compound	system	method	remark	mean internuclear distance r of the bonds taking part in the stretch [angstrom]	longitudinal Cartesian force constant between the bonded atoms [eV/Å²]	share of the assigned vibration in the band [%]
a-SiO₂ terminated by OH at an areal density of 4.1 nm⁻²	band of the C-C stretch of CH3 bonded to C (mixed with the N-C stretch of CH2 bonded to C and N; the lower in wavenumber of 2 such; one mode per cell) at the reacting site before the step (O)2Hf(NEtMe)2* + H2O → (O)2Hf(NEtMe)(OH)* + HNEtMe (earlier: Hf(NEtMe)4 binds at O-H and loses NEtMe as HNEtMe, then the grafted group loses NEtMe as HNEtMe to another O-H), cell area 1.5 nm²	r2SCAN+rVV10	one small patch, and a learned potential made the glass	1.525	17.6	32